r²SCAN run on Tm2BeSi3 (Fmmm) (remark: 4f levels left out) finished: calculated bandgap energy = 0.00 eV